DFT results

formula & method & remark & result \\
\hline
CH$_3$CHCH(a) → CH$_3$CCH(a) + H(a) on RuAl(110)-Al/Ru & rev-vdW-DF2 & the saddle is mainly another motion than the bond's breaking & C-H separation at the saddle point for the dissociating bond 1.17 Å; absolute value of the transition-state imaginary frequency, frozen slab 95 cm⁻¹; net QTAIM charge on the adsorbate in the transition state -0.92 e; ZPVE correction to the forward barrier height -0.05 eV \\
conversion of adsorbed CH$_2$C(O)CHC(CH$_2$)O and adsorbed oxygen into adsorbed CH$_2$C(O)CHC(CH)O and adsorbed OH on Ir(100) & rev-vdW-DF2 & - & C-H separation at the saddle point for the dissociating bond 1.53 Å; hydrogen-oxygen distance in the activated complex (bond being formed) 1.17 Å; absolute value of the transition-state imaginary frequency, frozen slab 1253 cm⁻¹; net QTAIM charge on the adsorbate in the transition state -1.54 e; ZPVE correction to the forward barrier height -0.17 eV \\